Computed values

crystal; case; theory; remark; result
amorphous InGaZnO₄ (a-InGaZnO₄); "O atom (bonded to 2 In, 1 Ga and 1 Zn; 3.16 Å from the defect) at an O vacancy (charge 0; the missing O was bonded to 3 In and 1 Ga; nearest metals In at 1.9 Å, In at 2.0 Å, In at 2.5 Å, Ga at 2.5 Å and Ga at 2.9 Å)"; r²SCAN; "such values missed their lab check; a learned potential made the glass"; "quadrupole coupling C_Q of ¹⁷O 2.94 MHz; field-gradient asymmetry η 0.80"
amorphous mixed oxide of indium, gallium and zinc in the atomic proportions 2:1:1; "O atom (bonded to 1 In and 3 Ga; 3.71 Å from the defect) at interstitial H (charge +1; as a hydroxyl; nearest metals Ga at 2.3 Å, In at 2.4 Å, Ga at 2.5 Å, Ga at 2.8 Å and In at 3.0 Å)"; HSE06 on r2SCAN geometries; "such values missed their lab check; a learned potential made the glass"; quadrupole coupling C_Q of ¹⁷O 2.41 MHz
amorphous mixed oxide of indium, gallium and zinc in the atomic proportions 4:2:3; "O atom (neighbours Zn at 2.01 Å (which has 5 O), In at 2.11 Å (5 O), In at 2.12 Å (5 O), Ga at 2.15 Å (5 O); 2.77 Å from the defect) at an O vacancy (charge +2; the missing O was bonded to 2 In and 1 Ga; nearest metals In at 2.3 Å, In at 2.3 Å, Ga at 2.4 Å, Zn at 2.6 Å and Zn at 3.4 Å)"; r²SCAN; "such values missed their lab check; a learned potential made the glass; the sign means little, as η is near 1"; "quadrupole coupling C_Q of ¹⁷O -2.70 MHz; field-gradient asymmetry η 0.84"
amorphous mixed oxide of indium, gallium and zinc in the atomic proportions 3:1:1; "O atom (bonded to 3 In and 1 Zn; 3.06 Å from the defect) at interstitial H (charge -1; as H on metal; nearest metals Zn at 1.6 Å, Zn at 1.7 Å, In at 2.6 Å, In at 2.7 Å and In at 3.5 Å)"; HSE06 on r2SCAN geometries; "such values missed their lab check; a learned potential made the glass; usually not the lowest form at this charge; includes a lasting rearrangement of the glass"; quadrupole coupling C_Q of ¹⁷O -0.57 MHz